Calculated properties

La3CoRu in #11 | r2SCAN meta-GGA | formation energy -0.1 eV/atom
C14H6Dy2K2O18 in #2 | r2SCAN+rVV10 | formation energy -1.4 eV/atom
Sr3LuFeO6 in #167 | r2SCAN+U | formation energy -3.0 eV/atom
Pd4Pt5Ge4 in I4/m | r2SCAN meta-GGA | formation energy -0.4 eV/atom
PbPdBr5 in #15 | r2SCAN+rVV10 | formation energy -0.6 eV/atom
Mn2RuZnN in P4/mmm | r2SCAN meta-GGA | formation energy -0.3 eV/atom
BaV2F7 in P21/c | r2SCAN+U | formation energy -3.5 eV/atom
NaTc2Br8 in #2 | r2SCAN+rVV10 | formation energy -0.7 eV/atom
AgCu5Br12 in #2 | r2SCAN+U+rVV10 | formation energy -0.4 eV/atom
Zr6IrPd5 in #71 | r2SCAN meta-GGA | formation energy -0.7 eV/atom
Sc2VGaN in #123 | r2SCAN meta-GGA | formation energy -1.1 eV/atom
SrZn4Ge3 in #123 | r2SCAN meta-GGA | formation energy -0.2 eV/atom
VGaSn in #62 | r2SCAN meta-GGA | formation energy -0.1 eV/atom
Y10C3Bi4 in #139 | r2SCAN+rVV10 | formation energy -0.8 eV/atom
La4SbTe3 in #139 | r2SCAN+rVV10 | formation energy -1.8 eV/atom
KNa2CrF6 in #14 | r2SCAN+U | formation energy -3.1 eV/atom
RbGdHgSe3 in Cmcm | r2SCAN+rVV10 | formation energy -1.4 eV/atom
YCuSi in #187 | r2SCAN meta-GGA | formation energy -0.7 eV/atom
Li4Er3TmS8 in #166 | r2SCAN meta-GGA | formation energy -2.1 eV/atom
UGeMoO6 in #102 | r2SCAN+U | formation energy -2.5 eV/atom
La5ScSe6 in #12 | r2SCAN+rVV10 | formation energy -2.2 eV/atom
MgMnSb in #62 | r2SCAN meta-GGA | formation energy -0.3 eV/atom
Ti3Ta3Si4 in Amm2 | r2SCAN meta-GGA | formation energy -0.8 eV/atom
BaRhSbO6 in #149 | r2SCAN meta-GGA | formation energy -1.7 eV/atom